DFT results

r²SCAN+rVV10 run on 54ZnO·26.3Ga2O3·19.7In2O3 glass (remark: a learned potential made the glass) finished: material density = 5.828 g/cm3, modulus of elasticity = 102 GPa, average cation coordination number = 4.72, mean bond length = 2.007 angstrom, energy of formation from the elements = -1.79 eV atom⁻¹
a learned potential run on Ge12Sb19Se69 glass finished: mass density ρ_m = 4.626 g/cm3, atomic density = 32.27 atoms/nm³
r²SCAN+rVV10 run on Ge21Sb13Te45S21 glass (remark: a learned potential made the glass) finished: material density = 4.905 g/cm3, modulus of elasticity = 20.3 GPa, average coordination number = 2.58, mean bond length = 2.592 angstrom, energy of formation from the elements = -0.0551 eV atom⁻¹
DFT-r2SCAN run on amorphous Co85Hf15 (remark: a learned potential made the glass) finished: material density = 10.35 g/cm3, average coordination number = 12.5, mean bond length = 2.597 angstrom, energy of formation from the elements = -0.0297 eV atom⁻¹
r²SCAN+rVV10 run on amorphous Ti56Zr35Al9 oxide (remark: a learned potential made the glass) finished: material density = 4.466 g/cm3, modulus of elasticity = 132 GPa, average cation coordination number = 5.89, mean bond length = 2.008 angstrom, energy of formation from the elements = -3.42 eV atom⁻¹
r²SCAN+rVV10 run on 48.9SnO2·29.8MgO·14.9ZnO·6.4In2O3 glass (remark: a learned potential made the glass) finished: material density = 5.834 g/cm3, modulus of elasticity = 125 GPa, average cation coordination number = 5.42, mean bond length = 2.071 angstrom, energy of formation from the elements = -2.01 eV atom⁻¹
a learned potential run on 33.3Al2O3·48MgO·18.7SiO2 glass finished: mass density ρ_m = 2.802 g/cm3, atomic density = 83.31 atoms/nm³, average cation coordination number = 4.428
a learned potential run on 28.6Al2O3·49.6SiO2·21.8La2O3 glass finished: mass density ρ_m = 3.845 g/cm3, atomic density = 71.41 atoms/nm³, average cation coordination number = 5.012